DFT results

* ordered Si2.5Ge0.5C2 (Cm), neutral vacancy on the Si sublattice (VSi) (next to 3 C), supercell size: 30 atoms, reference: pure elements: LAK (remark: doubtful: it includes the strain energy of another functional's geometry) formation energy 0.24 eV
* zinc-blende InP, neutral vacancy on the P sublattice (VP), 32-atom simulation cell, P-rich chemical potentials: LDA formation energy 2.76 eV
* Na3PaF8 (I4/mmm), neutral Pa interstitial, 24-atom cell, from the pure elements: PBEsol (remark: doubtful) formation energy 3.63 eV
* ordered Sn0.75Si0.25S2, neutral vacancy on the S sublattice (VS) (site 3 of 3) in a sheet, supercell size: 24 atoms, reference: pure elements: PET-OMat-S (machine-learned potential) formation energy 1.50 eV
* Al5GaAs2Sb4 (C2), neutral As-on-Al antisite (AsAl) (site 2 of 5), supercell size: 36 atoms, reference: pure elements: LDA formation energy 1.48 eV
* cubic Na3SbSe4, neutral vacancy on the Na sublattice (VNa), supercell size: 32 atoms, reference: pure elements: PET-MAD-S 1.6+D3(BJ) (machine-learned potential) formation energy 2.73 eV
* GaAl5N4As2 (P3m1), neutral vacancy on the As sublattice (VAs) (site 1 of 2), supercell size: 36 atoms, reference: pure elements: PET-OMat-S (machine-learned potential) formation energy -0.72 eV
* NbWS4 (P-6m2), neutral Nb-on-W antisite (NbW), supercell size: 24 atoms, reference: pure elements: SevenNet-0 (machine-learned potential) (remark: doubtful: it includes the strain energy of another functional's geometry) formation energy -0.47 eV
* GeSi5C6 (P3m1), neutral Ge-on-Si antisite (GeSi) (site 4 of 5), supercell size: 48 atoms, reference: pure elements: PBEsol formation energy 1.27 eV
* Ga2AlP3 (Imm2), neutral interstitial Ga (Ga_i), supercell size: 30 atoms, reference: pure elements: PBE (remark: doubtful: it includes the strain energy of another functional's geometry) formation energy 3.88 eV
* ordered InSb0.75As0.25 (P-43m), neutral vacancy on the As sublattice (VAs), supercell size: 32 atoms, reference: pure elements: LDA (remark: doubtful: it includes the strain energy of another functional's geometry) formation energy 2.69 eV
* In3P2As (I-4m2), neutral interstitial O (O_i), supercell size: 30 atoms, reference: pure elements: PBE formation energy -1.40 eV
* Cd3ZnSeTe3 (R3m), neutral Te-on-Zn antisite (TeZn), supercell size: 32 atoms, reference: pure elements: r2SCAN formation energy 2.57 eV
* HfC (P63mc), neutral C vacancy (site 2 of 2), 32-atom cell, C-rich: PBE formation energy 1.99 eV
* InGaAlAs3 (Cm), neutral vacancy on the As sublattice (VAs) (next to 2 Al and 2 In), supercell size: 36 atoms, reference: pure elements: BLYP (remark: doubtful: it includes the strain energy of another functional's geometry) formation energy 1.80 eV
* Al6PAs3Sb2 (Pmm2), neutral vacancy on the As sublattice (VAs) (site 2 of 3), supercell size: 24 atoms, reference: pure elements: SCAN (remark: doubtful: it includes the strain energy of another functional's geometry) formation energy 3.81 eV